Computed values

r²SCAN predicts that H4MgNiSr (P213) has a high-frequency relative permittivity of 6.35, an ionic contribution to the dielectric constant of 11.0, an index of refraction of 2.52, a refractive index anisotropy (Δn) of 0.000, a normal-incidence reflectivity from ε_∞ of 0.187 and an electronic polarisability of 12.4 Å³ per formula unit.